Simulation summary

r²SCAN+rVV10 gives Ti0.55Hf0.27Al0.18O1.91 glass (remark: a learned potential made the glass) a vibrational specific heat (harmonic, T = 500 K) of 0.575 J/(g K) and a vibrational specific heat (harmonic, T = 600 K) of 0.598 J/(g K).
r²SCAN+rVV10 predicts that Al0.5B0.5O1.5 glass (remark: a learned potential made the glass) has a vibrational specific heat (harmonic, T = 500 K) of 1.11 J/(g K) and a vibrational specific heat (harmonic, T = 600 K) of 1.19 J/(g K).
r²SCAN+rVV10 gives Zn0.43In0.33Sn0.24O1.405 glass (remark: a learned potential made the glass) a vibrational specific heat (harmonic, T = 100 K) of 0.187 J/(g K), a vibrational specific heat (harmonic, T = 150 K) of 0.268 J/(g K), a vibrational specific heat (harmonic, T = 200 K) of 0.329 J/(g K), a vibrational specific heat (harmonic, T = 250 K) of 0.373 J/(g K), a vibrational specific heat (harmonic, T = 300 K) of 0.405 J/(g K) and a vibrational specific heat (harmonic, T = 400 K) of 0.444 J/(g K).
r²SCAN+rVV10 predicts that amorphous Sn40In28Al25Ga7 oxide (remark: a learned potential made the glass) has a vibrational specific heat (harmonic, T = 500 K) of 0.501 J/(g K) and a vibrational specific heat (harmonic, T = 600 K) of 0.519 J/(g K).
r²SCAN+rVV10 gives S9Sb11Se11Te69 glass (remark: a learned potential made the glass) a vibrational specific heat (harmonic, T = 100 K) of 0.180 J/(g K), a vibrational specific heat (harmonic, T = 150 K) of 0.199 J/(g K), a vibrational specific heat (harmonic, T = 200 K) of 0.208 J/(g K), a vibrational specific heat (harmonic, T = 250 K) of 0.212 J/(g K), a vibrational specific heat (harmonic, T = 300 K) of 0.215 J/(g K) and a vibrational specific heat (harmonic, T = 400 K) of 0.217 J/(g K).
r²SCAN+rVV10 gives SiBOxNy glass (Si:B = 92:8, O:N = 41:59) (remark: a learned potential made the glass) a vibrational specific heat (harmonic, T = 500 K) of 0.976 J/(g K) and a vibrational specific heat (harmonic, T = 600 K) of 1.05 J/(g K).
r²SCAN+rVV10 predicts that Ti0.64Si0.36O2 glass (remark: a learned potential made the glass) has a vibrational specific heat (harmonic, T = 100 K) of 0.250 J/(g K), a vibrational specific heat (harmonic, T = 150 K) of 0.399 J/(g K), a vibrational specific heat (harmonic, T = 200 K) of 0.521 J/(g K), a vibrational specific heat (harmonic, T = 250 K) of 0.617 J/(g K), a vibrational specific heat (harmonic, T = 300 K) of 0.693 J/(g K) and a vibrational specific heat (harmonic, T = 400 K) of 0.798 J/(g K).
r²SCAN+rVV10 predicts that Ag5Sb21Si23Te51 glass (remark: a learned potential made the glass) has a vibrational specific heat (harmonic, T = 100 K) of 0.175 J/(g K), a vibrational specific heat (harmonic, T = 150 K) of 0.202 J/(g K), a vibrational specific heat (harmonic, T = 200 K) of 0.216 J/(g K), a vibrational specific heat (harmonic, T = 250 K) of 0.224 J/(g K), a vibrational specific heat (harmonic, T = 300 K) of 0.230 J/(g K) and a vibrational specific heat (harmonic, T = 400 K) of 0.235 J/(g K).
r²SCAN+rVV10 predicts that Ge36S25Te39 glass (remark: a learned potential made the glass) has a vibrational specific heat (harmonic, T = 500 K) of 0.290 J/(g K) and a vibrational specific heat (harmonic, T = 600 K) of 0.292 J/(g K).
DFT (r2SCAN) gives glassy Fe36Mg45Zr19 (remark: a learned potential made the glass; the alloy has partly unmixed) a vibrational specific heat (harmonic, T = 500 K) of 0.503 J/(g K) and a vibrational specific heat (harmonic, T = 600 K) of 0.507 J/(g K).
r²SCAN+rVV10 gives AlSiOxNy glass (Al:Si = 50:50, O:N = 93:7) (remark: a learned potential made the glass) a vibrational specific heat (harmonic, T = 500 K) of 0.990 J/(g K) and a vibrational specific heat (harmonic, T = 600 K) of 1.05 J/(g K).
r²SCAN+rVV10 gives Hf0.64Ti0.36O2 glass (remark: a learned potential made the glass) a vibrational specific heat (harmonic, T = 100 K) of 0.133 J/(g K), a vibrational specific heat (harmonic, T = 150 K) of 0.206 J/(g K), a vibrational specific heat (harmonic, T = 200 K) of 0.264 J/(g K), a vibrational specific heat (harmonic, T = 250 K) of 0.308 J/(g K), a vibrational specific heat (harmonic, T = 300 K) of 0.340 J/(g K) and a vibrational specific heat (harmonic, T = 400 K) of 0.382 J/(g K).
r²SCAN+rVV10 predicts that Ag9Ge24Te67 glass (remark: a learned potential made the glass) has a vibrational specific heat (harmonic, T = 100 K) of 0.181 J/(g K), a vibrational specific heat (harmonic, T = 150 K) of 0.201 J/(g K), a vibrational specific heat (harmonic, T = 200 K) of 0.209 J/(g K), a vibrational specific heat (harmonic, T = 250 K) of 0.214 J/(g K), a vibrational specific heat (harmonic, T = 300 K) of 0.216 J/(g K) and a vibrational specific heat (harmonic, T = 400 K) of 0.218 J/(g K).
r²SCAN+rVV10 predicts that amorphous La53Zr40Ge7 oxide (remark: a learned potential made the glass) has a vibrational specific heat (harmonic, T = 100 K) of 0.176 J/(g K), a vibrational specific heat (harmonic, T = 150 K) of 0.256 J/(g K), a vibrational specific heat (harmonic, T = 200 K) of 0.315 J/(g K), a vibrational specific heat (harmonic, T = 250 K) of 0.355 J/(g K), a vibrational specific heat (harmonic, T = 300 K) of 0.383 J/(g K) and a vibrational specific heat (harmonic, T = 400 K) of 0.418 J/(g K).
r²SCAN+rVV10 predicts that As28Ge41Te31 glass (remark: a learned potential made the glass) has a vibrational specific heat (harmonic, T = 500 K) of 0.272 J/(g K) and a vibrational specific heat (harmonic, T = 600 K) of 0.273 J/(g K).
r²SCAN+rVV10 predicts that Zr0.4La0.38Ba0.15Ge0.07O1.66 glass (remark: a learned potential made the glass) has a vibrational specific heat (harmonic, T = 500 K) of 0.431 J/(g K) and a vibrational specific heat (harmonic, T = 600 K) of 0.442 J/(g K).
r²SCAN+rVV10 gives Ge5S43Te52 glass (remark: a learned potential made the glass) a vibrational specific heat (harmonic, T = 500 K) of 0.290 J/(g K) and a vibrational specific heat (harmonic, T = 600 K) of 0.293 J/(g K).
r²SCAN+rVV10 predicts that amorphous Si15Ge5Te45S35 (remark: a learned potential made the glass; the alloy has partly unmixed) has a vibrational specific heat (harmonic, T = 500 K) of 0.312 J/(g K) and a vibrational specific heat (harmonic, T = 600 K) of 0.316 J/(g K).
r²SCAN+rVV10 predicts that Hf0.53Al0.27Si0.2O1.865 glass (remark: a learned potential made the glass) has a vibrational specific heat (harmonic, T = 100 K) of 0.137 J/(g K), a vibrational specific heat (harmonic, T = 150 K) of 0.212 J/(g K), a vibrational specific heat (harmonic, T = 200 K) of 0.274 J/(g K), a vibrational specific heat (harmonic, T = 250 K) of 0.323 J/(g K), a vibrational specific heat (harmonic, T = 300 K) of 0.361 J/(g K) and a vibrational specific heat (harmonic, T = 400 K) of 0.413 J/(g K).
r²SCAN+rVV10 gives As19Sb31Se50 glass (remark: a learned potential made the glass) a vibrational specific heat (harmonic, T = 500 K) of 0.269 J/(g K) and a vibrational specific heat (harmonic, T = 600 K) of 0.270 J/(g K).
r²SCAN+rVV10 predicts that amorphous Ta61Bi29Al10 oxide (remark: a learned potential made the glass) has a vibrational specific heat (harmonic, T = 100 K) of 0.129 J/(g K), a vibrational specific heat (harmonic, T = 150 K) of 0.184 J/(g K), a vibrational specific heat (harmonic, T = 200 K) of 0.226 J/(g K), a vibrational specific heat (harmonic, T = 250 K) of 0.258 J/(g K), a vibrational specific heat (harmonic, T = 300 K) of 0.282 J/(g K) and a vibrational specific heat (harmonic, T = 400 K) of 0.313 J/(g K).
r²SCAN+rVV10 gives SiBOxNy glass (Si:B = 95:5, O:N = 41:59) (remark: a learned potential made the glass) a vibrational specific heat (harmonic, T = 500 K) of 0.969 J/(g K) and a vibrational specific heat (harmonic, T = 600 K) of 1.04 J/(g K).
r²SCAN+rVV10 predicts that Ta0.65Al0.27Zr0.08O2.19 glass (remark: a learned potential made the glass) has a vibrational specific heat (harmonic, T = 500 K) of 0.412 J/(g K) and a vibrational specific heat (harmonic, T = 600 K) of 0.429 J/(g K).
r²SCAN+rVV10 gives As13Sb32Te55 glass (remark: a learned potential made the glass) a vibrational specific heat (harmonic, T = 500 K) of 0.208 J/(g K) and a vibrational specific heat (harmonic, T = 600 K) of 0.208 J/(g K).
r²SCAN+rVV10 gives HfScOxNy glass (Hf:Sc = 52:48, O:N = 71:29) (remark: a learned potential made the glass) a vibrational specific heat (harmonic, T = 100 K) of 0.138 J/(g K), a vibrational specific heat (harmonic, T = 150 K) of 0.212 J/(g K), a vibrational specific heat (harmonic, T = 200 K) of 0.271 J/(g K), a vibrational specific heat (harmonic, T = 250 K) of 0.315 J/(g K), a vibrational specific heat (harmonic, T = 300 K) of 0.347 J/(g K) and a vibrational specific heat (harmonic, T = 400 K) of 0.387 J/(g K).
r²SCAN+rVV10 predicts that amorphous Si84Al16 oxynitride with 59% N (remark: a learned potential made the glass) has a vibrational specific heat (harmonic, T = 500 K) of 0.966 J/(g K) and a vibrational specific heat (harmonic, T = 600 K) of 1.03 J/(g K).
r²SCAN+rVV10 gives As25Ge31Sb13Te31 glass (remark: a learned potential made the glass) a vibrational specific heat (harmonic, T = 500 K) of 0.254 J/(g K) and a vibrational specific heat (harmonic, T = 600 K) of 0.256 J/(g K).
r²SCAN+rVV10 predicts that HfLaSiOxNy glass (Hf:La:Si = 50:39:11, O:N = 87:13) (remark: a learned potential made the glass) has a vibrational specific heat (harmonic, T = 100 K) of 0.138 J/(g K), a vibrational specific heat (harmonic, T = 150 K) of 0.197 J/(g K), a vibrational specific heat (harmonic, T = 200 K) of 0.242 J/(g K), a vibrational specific heat (harmonic, T = 250 K) of 0.275 J/(g K), a vibrational specific heat (harmonic, T = 300 K) of 0.300 J/(g K) and a vibrational specific heat (harmonic, T = 400 K) of 0.331 J/(g K).
DFT (r2SCAN) predicts that glassy Si36Zr64 (remark: a learned potential made the glass) has a vibrational specific heat (harmonic, T = 100 K) of 0.202 J/(g K), a vibrational specific heat (harmonic, T = 150 K) of 0.267 J/(g K), a vibrational specific heat (harmonic, T = 200 K) of 0.302 J/(g K), a vibrational specific heat (harmonic, T = 250 K) of 0.321 J/(g K), a vibrational specific heat (harmonic, T = 300 K) of 0.333 J/(g K) and a vibrational specific heat (harmonic, T = 400 K) of 0.346 J/(g K).
r²SCAN+rVV10 predicts that amorphous Ta88Zr12 oxide (remark: a learned potential made the glass) has a vibrational specific heat (harmonic, T = 100 K) of 0.131 J/(g K), a vibrational specific heat (harmonic, T = 150 K) of 0.192 J/(g K), a vibrational specific heat (harmonic, T = 200 K) of 0.240 J/(g K), a vibrational specific heat (harmonic, T = 250 K) of 0.276 J/(g K), a vibrational specific heat (harmonic, T = 300 K) of 0.303 J/(g K) and a vibrational specific heat (harmonic, T = 400 K) of 0.339 J/(g K).
r²SCAN+rVV10 gives In0.74Mg0.26O1.37 glass (remark: a learned potential made the glass) a vibrational specific heat (harmonic, T = 500 K) of 0.475 J/(g K) and a vibrational specific heat (harmonic, T = 600 K) of 0.489 J/(g K).
r²SCAN+rVV10 gives amorphous Al55Ti30Y15 oxide (remark: a learned potential made the glass) a vibrational specific heat (harmonic, T = 100 K) of 0.219 J/(g K), a vibrational specific heat (harmonic, T = 150 K) of 0.366 J/(g K), a vibrational specific heat (harmonic, T = 200 K) of 0.490 J/(g K), a vibrational specific heat (harmonic, T = 250 K) of 0.587 J/(g K), a vibrational specific heat (harmonic, T = 300 K) of 0.663 J/(g K) and a vibrational specific heat (harmonic, T = 400 K) of 0.763 J/(g K).